First-principles data

## intermetallic ScZrZn [P4/nmm]
SevenNet-l3i5 (machine-learned potential) results
formation energy: -0.22 eV per atom

## intermetallic CaZnSn [P6$_3$/mmc]
DFT-HSE06 results
formation energy: -0.52 eV per atom

## InGa4P3As2 [Imm2]
PET-OMAD-S (machine-learned potential) results
formation energy: -0.32 eV per atom

## cesium lithium antimonide CsLi$_2$Sb [Amm2]
DFT-r2SCAN results
formation energy: -0.69 eV per atom

## CdBe3Se3Te [R3m]
revTPSS results
formation energy: -0.56 eV per atom

## intermetallic Sc$_6$Zn$_2$HgAl$_3$ [Cmmm]
DFT-PBEsol results
formation energy: -0.45 eV per atom

## magnesium cadmium selenide Mg$_2$CdSe$_3$ [Cmc2$_1$]
PET-OMAD-S (machine-learned potential) results
formation energy: -1.00 eV per atom

## Al$_5$B$_2$P$_2$Sb$_5$ [R3m]
DFT-PBEsol results
formation energy: 0.14 eV per atom